Compound; Symmetry; Case; Functional; 300 K Seebeck coefficient when doped to 1e+18 carriers per cubic centimeter [μV/K]; 300 K Seebeck coefficient when doped to 1e+19 carriers per cubic centimeter [μV/K]; 300 K Seebeck coefficient when doped to 1e+20 carriers per cubic centimeter [μV/K]; 300 K Seebeck coefficient when doped to 1e+21 carriers per cubic centimeter [μV/K]
InNi₂Ti₂Sb; I4̄2d; conduction electrons; HSE06+SOC; -551; -356; -174; -44